First-principles data

With r2SCAN on HSE06 geometries, we obtain for the C_O–Zr_Hf complex in monoclinic hafnium oxide [P2_1/c] (charge -1, spin 1/2, on the O site with 4 Hf at a mean 2.20 Å, about C1 symmetry, nucleus: O with 3 Hf at 2.04 to 2.15 Å, 2.92 Å from the atom with the most spin) (remark: this charge is never the stable one; in a test radical the isotropic part was over 25% off the all-electron value) a Fermi contact hyperfine coupling a_iso of ¹⁷O of -8.51 MHz and an anisotropic ¹⁷O hyperfine coupling constant b (A∥ = a + 2b) of -4.03 MHz.
Calculations on the C_N–Ti_Al complex in wurtzite aluminum nitride (charge +1, spin 1/2, about C3v symmetry, nucleus: N with 4 Al at 1.89 to 1.93 Å, 5.04 Å from the atom with the most spin) with HSE06 yield a ¹⁴N principal hyperfine coupling constant (smallest in magnitude) of -0.03 MHz, a principal component of A(¹⁴N) with the second-largest magnitude of -0.03 MHz, a largest-magnitude principal value of the ¹⁴N hyperfine tensor of 0.93 MHz and a core contribution to A_iso(¹⁴N) of -0.26 MHz.
Calculations on a P_Ga center in 3C-gallium phosphide (charge +1, Td symmetry, local vibrational mode: the 2nd highest of 2, 3-fold degenerate, in a phonon gap) with RPBE at r2SCAN's lattice (remark: its lab check passed, but had no case like this; the cell may be too small) yield a harmonic vibrational frequency (64-site supercell, single k-point) of 281 cm^-1.
With LAK + defect scattering theory, we obtain for the N_i–V_Al complex in hexagonal Al5W [P6_322] (vacancy on the 2d Al site) (remark: not checked against measurements; only the initial slope, as a whole at.% may add far less; probably only metastable against splitting into two defects) a Tr(Δρ0)/(3c) (c → 0) of 55.6 μΩ cm per at.%.
Calculations on an O atom (bonded to 2 In and 1 Zn; 2.93 Å from the defect) at an O vacancy holding one H (charge +1; as H on metal; the missing O was bonded to 2 In, 1 Ga and 1 Zn; nearest metals Zn at 2.0 Å, In at 2.2 Å, In at 2.3 Å, Ga at 2.5 Å and In at 3.3 Å) in amorphous In-Ga-Zn oxide (In:Ga:Zn = 1:2:1) with HSE06 on r2SCAN geometries (remark: such values missed their lab check; a learned potential made the glass) yield an oxygen-17 quadrupolar coupling C_Q of 5.02 MHz.
Calculations on Ca on Ga's site next to a vacancy of N in wurtzite GaN [P63mc] (in its lowest form at each charge) with HSE06 (remark: not checked against measurements) yield an E(2+/+) - E_VBM of 0.83 eV, a ∂(ε(+2/+1) − E_VBM)/∂P of -23 meV/GPa and a pressure coefficient of the depth of the (+2/+1) charge transition level below the conduction band edge of 61 meV/GPa.
With r2SCAN molecular dynamics, we obtain for the recoil ejection of Si from the surface of rearranged configuration of F- and NH-bearing amorphous Si3N4 (kick along the outward normal to the Si atom, which has 4 Si-N bonds to the surface and lies 1.73 Å below the highest atom, 1.16 nm² cell at 0 K, one trajectory after a recoil of 18.44 eV) (remark: a learned potential made the glass) an instantaneous restoring force experienced by Si at time 4.94 fs of 11.61 eV/Å, an instantaneous restoring force experienced by Si at time 10.74 fs of 2.80 eV/Å, an instantaneous restoring force experienced by Si at time 17.17 fs of 2.97 eV/Å, an instantaneous restoring force experienced by Si at time 22.92 fs of 3.18 eV/Å, an instantaneous restoring force experienced by Si at time 30.52 fs of 4.57 eV/Å and an instantaneous restoring force experienced by Si at time 39.32 fs of 3.68 eV/Å.
Calculations on O-vacancy defect near the interface between Al2O3 and Ge(001) (0.4 Å into the amorphous Al2O3 from interface 1, the upper (001) face of Ge against Al2O3, at a site bonded to 1 Al + 2 Ge) with HSE06 (remark: one site in one model; one charge is only metastable; includes a wider rearrangement of the stack; the carrier is trapped on other atoms nearby; its rebonding leaves an atom further out short of a bond; not converged with the cell's size; this method missed its lab check) yield a 0/-2 CTL referenced to the VBM of amorphous Al2O3 of 3.16 eV and an EC − Et (0/-2, a-Al2O3) of 2.28 eV.
Calculations on the band of the Si-O stretch of OH bonded to Si (the lower in wavenumber of 2 such; 8 modes per cell) at the reacting site before the step O-H* + MoO2Cl2 → O-MoO2Cl* + HCl on 4H-SiC(0001) surface with each topmost Si atom terminated by one OH group (1.0 nm² cell) with PBEsol (remark: an idealized termination) yield a mean bond length ⟨r⟩ of the stretching bonds of 1.665 angstrom.
With r2SCAN+rVV10, we obtain for CoCp(CO)2 adsorbed on Si0.5Ge0.5(100), with OH on each dimer's Si and H on its Ge, on alternate sides of the row (coverage 0.82 per nm², intact) (remark: one random arrangement of the alloy) a total Bader charge summed over the adsorbate atoms, net of nuclear charge of 0.04 e and an adsorption-induced vacuum level shift of -0.35 eV.
With DD-PBE0 on HSE06 geometries, we obtain for the Ge_Al–Zr_Al complex in alpha-alumina (charge -1, spin 1/2, about C3 symmetry, nucleus: Al with 6 O at 1.85 to 1.98 Å, 4.75 Å from the atom with the most spin, mean of 3 alike) (remark: the isotropic part lacks core polarization) a ²⁷Al isotropic hyperfine coupling constant of 4.31 MHz and a ²⁷Al anisotropic hyperfine constant b (A∥ = a + 2b) of 0.33 MHz.
Calculations on a Re_Ga center in monoclinic IGZO [P2/m] (Ga and Zn ordered in rows, charge +1, spin 3/2, about C1 symmetry, nucleus: In with 6 O at 2.14 to 2.24 Å, 3.64 Å from the atom with the most spin) with r2SCAN on HSE06 geometries (remark: the isotropic part lacks core polarization) yield a Fermi contact hyperfine parameter a of ¹¹⁵In of 43.3 MHz and an axial hyperfine parameter b for indium-115 (with A∥ = a + 2b) of 1.52 MHz.
With r2SCAN on HSE06 geometries, we obtain for a Ru_In center in bixbyite indium oxide [Ia-3] (charge +1, spin 1, on the In site with 6 O at a mean 2.18 Å, about Ci symmetry, nucleus: In with 6 O at 2.12 to 2.22 Å, 3.83 Å from the atom with the most spin, mean of 2 alike) a NQCC of ¹¹⁵In of -115 MHz and an integrated spin magnetization in the atom's Voronoi volume of 0.001 electrons.
Calculations on an unsupported 6-cation-layer (111) slab cleaved from ferroelectric o-ZrO2 (Pca21) (polar axis c, with 1 × (OH⁻ added on the positive face and H⁺ added on the negative face), doped with 1 La for Zr and 1 interstitial H per 46 Å² cell, dopants in the outermost cation layer at the polarization's negative face) with r2SCAN+rVV10 (remark: this method missed its lab check) yield a seg. energy w.r.t. mid-film (negative means favorable) of -2.090 eV per La.
Calculations on C diffusion along the Σ7 (321)[-111] symmetric tilt grain boundary in bcc Mo with PBEsol (remark: the same calculation in r2SCAN missed its lab check) yield a C_i migration barrier, [-111] direction of 0.59 eV and a C_i migration barrier, [1-45] direction of 2.86 eV.
Calculations on the gas-phase ligand exchange NiCl2 + Si(CH3)3(N(CH3)2) → Ni(N(CH3)2)Cl + SiCl(CH3)3 with PW6B95-D3(BJ)//ωB97X-D3(BJ) (remark: not checked against measurements) yield an enthalpy barrier at 298 K with respect to the free reactants on the triplet potential energy surface of 17.9 kJ/mol.
With r2SCAN+rVV10//rev-vdW-DF2, we obtain for SiH3 adsorbed on Si-terminated MnP-type RhSi(011) (axes b < a < c) precovered with 12.6 Si per nm² (1.58 nm² cell) (remark: the same calculation in rev-vdW-DF2 missed its lab check on clean surfaces; an adsorbed state may be short-lived; the search may have missed a lower arrangement of the layer) a change in adsorption energy relative to the clean surface (positive = weaker binding) of 0.52 eV.
Calculations on the reaction RhH(PF3)4* → RhH(PF3)3* + PF3* on Rh(111) precovered with 5.7 NH per nm² (1.57 nm² cell) with optB88-vdW//rev-vdW-DF2 (remark: the same calculation in rev-vdW-DF2 missed its lab check on clean surfaces' barriers; it binds differently on the clean surface; the clean surface's value is doubtful) yield a difference in gas-referenced transition-state energy between the covered and clean surfaces (covered − clean) of 0.32 eV.
With PBEsol, we obtain for a (100) superlattice of anatase TiO2 and ZrO2 (2 and 2 cation planes in turn, stress-free, space group P2/c) (remark: not checked against measurements) a lowest Γ-point optical phonon frequency (48-atom cell, no LO-TO splitting) of 32 cm^-1 and a highest Γ-point optical phonon frequency (48-atom cell, without LO-TO splitting) of 828 cm^-1.
With r2SCAN, we obtain for a Cl_i center in cubic niobium carbide [Fm-3m] (another low site, Cl takes a site of C and pushes that atom out, Cl next to 6 Nb and 7 C, host C displaced off the lattice sites, 0.12 Å from the nearest ideal C site) a ħω_min of the three Cl normal modes (frozen host) of 35 meV, a Cl LVM energy (middle of 3 modes, fixed host) of 38 meV and an energy of the highest of the three local vibrational modes of Cl in a frozen host lattice of 42 meV.
With HSE06, we obtain for Cu replacing B in c-boron nitride (charge -1, spin 1/2, about Cs symmetry, nucleus: B with 4 N at 1.51 to 1.59 Å, 2.58 Å from the atom with the most spin, mean of 2 alike, the higher in isotropic coupling's size of 2 such) (remark: in a test radical the isotropic part was over 25% off the all-electron value) an A(¹¹B) principal value (smallest in magnitude) of -1.38 MHz, a ¹¹B principal hyperfine component A2 (intermediate in magnitude) of -3.97 MHz, a ¹¹B hyperfine tensor eigenvalue of largest magnitude of -4.93 MHz and a core spin-polarisation contribution to the ¹¹B Fermi contact term of 0.39 MHz.
Calculations on an O atom (bonded to 2 In and 1 Ga at 1.87 to 2.15 Å) in non-crystalline In-Ga oxide of metal composition In:Ga = 1:2 (defect-free, quenched sample 8) with HSE06 on r2SCAN geometries (remark: such values missed their lab check; a learned potential made the glass) yield an oxygen-17 quadrupolar coupling C_Q of 5.14 MHz.
Calculations on the ligand transfer F* + HI → I* + HF, which hands I to a top Al atom (originally bonded to 4 F and 2 O) on non-crystalline AlOF (1.39 nm² cell) with r2SCAN+rVV10 (remark: one site of one small amorphous model; the starting site has a lower form) yield a d_I-Al (new bond, product) of 2.98 angstrom.
Calculations on H loss from SiHCl3* to give SiCl3* and H* on the Si-terminated (112) facet of tetragonal-phase MoSi2 already carrying 16.9 F adatoms per nm² (1.24 nm² cell) with harmonic transition-state theory on optB88-vdW//rev-vdW-DF2 (remark: the same calculation in rev-vdW-DF2 missed its lab check on clean surfaces' barriers; the surface itself rearranges; the layer rearranges into a higher form than its reference, and a lower one may exist; the layer has a lower arrangement that the search missed; may include a further rebuilding of the surface; further bonds break past the saddle) yield a base-10 logarithm of the per-site reverse rate constant in s⁻¹ at 300 °C and unit coverages of -5.7.
Calculations on a Ba_Li center in ferroelectric lithium tantalate [R3c] with r2SCAN yield a Bader charge of the Ba atom in charge state +1 of 1.50 e.
With HSE06 on r2SCAN geometries, we obtain for a Ga atom (neighbours O at 1.86, 1.88 and 1.94 Å; H at 1.55 Å; nearest metal In at 3.01 Å; 1.55 Å from the defect) at an O vacancy holding one H (charge -1; as H on metal; the missing O was bonded to 1 In and 2 Ga; nearest metals Ga at 1.6 Å, In at 1.7 Å, Ga at 2.1 Å, In at 3.5 Å and In at 3.6 Å) in amorphous In-Ga-Zn oxide (In:Ga:Zn = 4:1:1) (remark: such values missed their lab check; a learned potential made the glass; it may ionize in a larger cell; metals trap two of the electrons, and in HSE06 such forms are almost never as stable as charge +1) a gallium-71 quadrupolar coupling C_Q of -30.5 MHz and an asymmetry ηQ of the quadrupole coupling tensor of 0.82.
Calculations on the aqueous reaction C2H8O2Si2 (SMILES C[Si]1(C)O[SiH2]O1) + H2O → Si(OH)(CH3)2(OSiH2OH) (undissociated molecules at 1 mol/L in pure water, no explicit solvent) with ωB97M-V/C-PCM//B3LYP-D4 (remark: checked against only a few measurements) yield a free-energy change ΔG from reactants to products at 25 °C of -83.6 kJ/mol.
Calculations on the reaction O-H* + HfCl4 → O-HfCl3* + HCl (first ligand exchange) on hydroxylated monoclinic ZrO2(001), with 7.5 bridging OH per nm² (1.07 nm² cell) with ωB97M-V//r2SCAN+rVV10 (remark: r2SCAN+rVV10 missed its lab check on barriers; a higher saddle may lie on the way; a lower path may exist; the saddle covers only a later part of the step; the saddle covers only part of the step) yield a reverse activation barrier measured from the adsorbed final state of 0.66 eV.
Calculations on the gas-phase ion-pair formation e⁻ + Si(NMe2)(OMe) → Si(OMe)⁻ + NMe2⁺ (rearranged) + e⁻ with r2SCAN-D4//ωB97X-D3(BJ) (remark: not checked against measurements) yield a thermochemical threshold at 0 K of 9.08 eV.
With PW6B95-D3(BJ)//ωB97X-D3(BJ), we obtain for the gas-phase abstraction Mo(N(CH3)2)4 + CH3 → Mo(CH3NCH2)(N(CH3)2)3 + CH4 (remark: the same calculation in ωB97M-V missed its lab check on transition metals' reaction enthalpies) a ΔrH(298 K) of -151.6 kJ/mol.
With r2SCAN, we obtain for B on Si's site next to N on O's site in HfSiO4 [I41/amd] (in its lowest form at each charge) (remark: the supercell may bias an open shell's anisotropy; not checked against measurements) a lowest eigenvalue of the elastic dipole tensor in charge state -1, with the Fermi level at the VBM (positive for lattice expansion) of -9.1 eV, a median eigenvalue of Pij for q = -1 and EF = Ev (positive = lattice expansion) of -7.1 eV and a P1 in the -1 charge state for EF = Ev (elastic dipole principal values ordered P1 ≥ P2 ≥ P3, positive for dilatation of the crystal) of -2.6 eV.
Calculations on substitutional N at the O site in a-InGaZnO with In:Ga:Zn = 2:2:1 (mean over sites) with DD-PBE0 (remark: a learned potential made the glass; not checked against measurements, and a related check on crystals missed; a single hole may be bound too weakly) yield an effective U of the defect of 0.21 eV.